Formula	Space group	Method	Result
double perovskite Ba2MnWO6	Fm-3m	r2SCAN+U with independent particles and r2SCAN+U's gap	electronic permittivity by independent particles 4.91; absorption coefficient at 589 nm 0.00 per μm; limiting solar efficiency of a film 30 nm thick 1.15 %
CuMnInSe3	P-4	r2SCAN+rVV10 with independent particles and HSE06's gap	electronic permittivity by independent particles 7.49; absorption coefficient at 589 nm 6.00 per μm
K2Cu3Ge5O14	P-1	r2SCAN+U with independent particles and r2SCAN+U's gap	electronic permittivity by independent particles 3.42; absorption coefficient at 589 nm 0.00 per μm; limiting solar efficiency of a film 30 nm thick 1.96 %
spinel CdFe2O4	Fd-3m	r2SCAN+U with independent particles and r2SCAN+U's gap	electronic permittivity by independent particles 5.33; absorption coefficient at 589 nm 0.00 per μm; limiting solar efficiency of a film 30 nm thick 6.5 %
murdochite-type Ni6MnO8	Fm-3m	r2SCAN+U with independent particles and r2SCAN+U's gap	electronic permittivity by independent particles 5.53; absorption coefficient at 589 nm 0.00 per μm; limiting solar efficiency of a film 50 nm thick 3.0 %
double perovskite Ba2MnMoO6	Fm-3m	r2SCAN+U with independent particles and r2SCAN+U's gap	electronic permittivity by independent particles 5.62; absorption coefficient at 589 nm 3.29 per μm; limiting solar efficiency of a film 30 nm thick 2.99 %